Simulation summary

Task: estimate the r2SCAN meta-GGA result for tetragonal Mn2Fe3Ge [I4_1/amd].
Answer: states at the Fermi level per eV per atom of its element (Mn 3d) 0.41, states at the Fermi level per eV per atom of its element (Fe 3d) 0.56, states at the Fermi level per eV per atom of its element (Ge 4s) 0.008 and states at the Fermi level per eV per atom of its element (Ge 4p) 0.24

Q: What does r2SCAN meta-GGA give for Co21Ge2B6 [Fm-3m]?
A: The states at the Fermi level per eV per atom of its element (Co 3d) is 0.93, the states at the Fermi level per eV per atom of its element (Ge 4s) is 0.093, the states at the Fermi level per eV per atom of its element (Ge 4p) is 0.17 and the states at the Fermi level per eV per atom of its element (B 2p) is 0.19.

Q: What does r2SCAN meta-GGA give for SrRhPd2Ga4 [R-3m]?
A: The states at the Fermi level per eV per atom of its element (Sr 4d) is 0.36, the states at the Fermi level per eV per atom of its element (Rh 4d) is 0.61, the states at the Fermi level per eV per atom of its element (Pd 4d) is 0.26, the states at the Fermi level per eV per atom of its element (Ga 4s) is 0.069 and the states at the Fermi level per eV per atom of its element (Ga 4p) is 0.34.

Task: estimate the r2SCAN meta-GGA result for orthorhombic Pd7Au3Zn2 [Fmmm].
Answer: states at the Fermi level per eV per atom of its element (Pd 4d) 0.66, states at the Fermi level per eV per atom of its element (Au 5d) 0.17 and states at the Fermi level per eV per atom of its element (Zn 3d) 0.006